Computed values

Task: estimate the r2SCAN result for tetragonal La6Fe13Sn in I4/mcm.
Answer: log moment slope with log volume 0.58 and hydrostatic bulk modulus 63.4 GPa

Task: estimate the r²SCAN+rVV10 result for monoclinic La4CN in P2/m.
Answer: log moment slope with log volume 0.88 and hydrostatic bulk modulus 39.2 GPa

Q: What does r2SCAN give for VCuAl2 in P4/mmm?
A: The log moment slope with log volume is 3.06 and the hydrostatic bulk modulus is 125 GPa.

Task: estimate the r2SCAN result for La2CoIr in Amm2.
Answer: log moment slope with log volume 1.09 and hydrostatic bulk modulus 56.6 GPa

Q: What does r2SCAN give for perovskite-type GdRh3B?
A: The log moment slope with log volume is 0.49 and the hydrostatic bulk modulus is 191 GPa.

Q: What does r²SCAN+rVV10 give for BaRhGe in P4/nmm?
A: The log moment slope with log volume is -1.71 and the hydrostatic bulk modulus is 25.4 GPa.

Q: What does r²SCAN+rVV10 give for trigonal Nb3Se2S4 in P3m1?
A: The log moment slope with log volume is 1.36 and the hydrostatic bulk modulus is 32.5 GPa.

Task: estimate the r²SCAN+U result for trigonal Ba3Mn2MoO9 in P-3m1.
Answer: log moment slope with log volume 0.33 and hydrostatic bulk modulus 142 GPa

Task: estimate the r2SCAN result for hexagonal Ca2Co12P7 in P-6.
Answer: log moment slope with log volume 1.37 and hydrostatic bulk modulus 182 GPa

Q: What does r2SCAN give for tetragonal Ni5PdPt4 in P4/mmm?
A: The log moment slope with log volume is 0.97 and the hydrostatic bulk modulus is 222 GPa.

Q: What does r2SCAN give for orthorhombic CrWN2 in Amm2?
A: The log moment slope with log volume is 0.57 and the hydrostatic bulk modulus is 269 GPa.

Task: estimate the r2SCAN result for monoclinic ZrMn6Fe6 in Cm.
Answer: log moment slope with log volume 0.82 and hydrostatic bulk modulus 113 GPa